PBE predicts that VNbTi$_{2}$Si$_{8}$ [#25] has an average DOS within approximately ±0.4 eV of the Fermi level of 0.442 states/eV per atom.

HSE06 predicts that a Si substitutional on Ga in a sheet of gallium selenide (under +2% of biaxial strain in its plane, 1 in 18) has a calculated maximum gap around the Fermi energy of 2.055 eV, a calculated HOMO-LUMO gap of 0.000 eV and a maximum local spin moment of 0.080 μB.